Computed values

With SevenNet-0 (machine-learned potential), we obtain for Bi2GaTl (P4/mmm) a formation enthalpy of 0.1 eV per atom. With r2SCAN, we obtain for TaNbN (P4/nmm) a formation enthalpy of -0.8 eV per atom. Calculations on Mg2FeB6 (C2/m) with MACE-MPA-0 (machine-learned potential) yield a formation enthalpy of -0.1 eV per atom. With PBE, we obtain for Cr6ErSi6 (Cmcm) a formation enthalpy of -0.4 eV per atom. With PBE, we obtain for TaAlO4 (Cmc21) a formation enthalpy of -2.7 eV per atom. Calculations on Ga2AlLuO6 (Cm) with PBEsol yield a formation enthalpy of -2.5 eV per atom. With SevenNet-0 (machine-learned potential), we obtain for Ta2O5 (C2/m) (remark: doubtful: it relaxed to a cell whose proportions differ from the given one's by over 8%) a formation enthalpy of -2.8 eV per atom. As measured, Ta2O5 (β, orthorhombic) has a formation enthalpy of -2047.3 kJ/mol. Calculations on ScYGe (I4/mmm) with PBE yield a formation enthalpy of -0.8 eV per atom. With r2SCAN, we obtain for AgCu2Al (P3m1) (remark: doubtful: it includes the strain energy of another functional's geometry) a formation enthalpy of -0.1 eV per atom. With LDA, we obtain for ZrLi2TeO6 (R3) a formation enthalpy of -2.5 eV per atom. Calculations on Al2Hf4CO (P-3m1) with PBEsol yield a formation enthalpy of -1.1 eV per atom. With PBEsol, we obtain for AgHoTe2 (I41/amd) a formation enthalpy of -0.8 eV per atom. Calculations on Na5Cl4I (P4/mmm) with LDA (remark: doubtful: it includes the strain energy of another functional's geometry) yield a formation enthalpy of -1.7 eV per atom. With rSCAN, we obtain for VHfCN (R3m) (remark: doubtful: it includes the strain energy of another functional's geometry) a formation enthalpy of -1.2 eV per atom. With PBE+U, we obtain for Mn3Cu2SbO8 (R-3m) a formation enthalpy of -1.7 eV per atom. Calculations on ScInSi2O7 (C2) with PBE yield a formation enthalpy of -2.6 eV per atom.